DFT results

HSE06+D3(BJ) run on C5H4N2Se2 (No. 11), at 0.5 gigapascals finished: average volume per atom = 11.3 Å³/atom
HISS run on Hf4Zn2Ga5 (No. 10) finished: computed E_gap = 0.00 eV